First-principles data

With PBE, we obtain for the V_{Cd}[0] defect in cadmium mercury zinc selenide (CdHgZnSe3) in Imm2 (30-atom supercell, referenced to the pure elements) (remark: doubtful: it includes the strain energy of another functional's geometry) a formation energy E_f of 2.39 eV.

With MACE-MPA-0 (machine-learned potential), we obtain for Nb4PBr in P4mm a ΔHf of -0.36 eV per atom.

Calculations on the (11-20) facet of NbHfCN in R3m (film thickness 6.4 Å) with PBEsol (remark: doubtful) yield a D(E) averaged from about 0.2 eV below to about 0.2 eV above EF of 0.453 states/eV per atom.

With r2SCAN, we obtain for Al2InAsSb2 in Cm a ΔHf of -0.33 eV per atom.

With revPBE+D3(BJ), we obtain for the Mg_{Al} defect (site 5 of 5) in indium aluminum nitride (InAl5N6) in P3m1 (dopant: Mg, 6.67%) (remark: doubtful) a total magnetic moment per cell of 0.000 μB and a largest atomic spin magnetic moment of 0.000 μB.

With PBE+D3(BJ), we obtain for SnSSe in C2/m a lattice constant a of 13.46 Å, a b of 3.753 Å, a length of lattice vector c of 6.481 Å, a ρ of 5.303 g/cm3, an average nearest-neighbor distance ⟨dNN⟩ of 2.625 Å and a β (conventional cell) of 118.5 deg.

With WC, we obtain for Zn substituting for Ru in RuCoAl2 in Fm-3m (1 in 8) (remark: doubtful: it includes the strain energy of another functional's geometry) a substitutional energy of 0.98 eV.

With rVV10, we obtain for the Te_{I} defect (site 1 of 5) in Pb3BrI5 in P3m1 (sublattice concentration 1/20) a calculated max. energy gap near EF of 1.625 eV and a calculated HOMO-LUMO energy gap ΔEHL of 0.049 eV.